DFT results

Within LAK with a full core hole on r2SCAN geometries, an O atom (neighbours Ga at 1.92 Å (which has 4 O), Zn at 2.08 Å (4 O), Zn at 2.08 Å (4 O), In at 2.18 Å (5 O)) in glassy InGaZnO4 (quenched structure 4, no defects, broadening of 1 eV, energy axis shifted so the ZnO peak matches experiment) (remark: not checked against measurements; a learned potential made the glass) is found to have a maximum cross-section σ_max of the 1st of 4 O K-edge absorption peaks of 1.05 Mb, an O K-edge XAS intensity at the top of peak 2 of 4 (as a cross section) of 1.09 Mb, an O K-edge XANES peak cross-section (peak 3 of 4) of 0.40 Mb and an O K-edge NEXAFS peak height (absolute cross section, 4th of 4 peaks) of 0.38 Mb.